Calculated properties

WS₂(0001) on a SrCaGe(001) substrate | r2SCAN+rVV10 with HSE06 band edges | valence offset (film less substrate) -1.09 eV | conduction offset (film less substrate) -0.444 eV
BaTiO₃/Ba₀.₅Sr₀.₅Hf₀.₂₅Ti₀.₇₅O₃ heterojunction, (001) orientation, at the in-plane lattice constant of KNbO₃ | a dielectric-dependent hybrid+SOC | hole barrier from the first layer into the second 0.293 eV | calculated first layer's gap 3.18 eV | calculated second layer's gap 3.50 eV